Calculated properties

* zinc-blende BP in F-43m, Cr on B's site, neutral, 3 unpaired electrons: DFT-r2SCAN (remark: rough, as its electronic state depends on the k-points) d(Cr–P) to the closest P atom 2.19 Å, k$_{stretch}$(Cr–P) for the nearest P 15.4 eV/Å², distance from Cr to each of its 2nd to 4th closest P neighbours 2.21 Å, Cr–P stretching force constant for the 2nd to 4th nearest P atoms 13.8 eV/Å²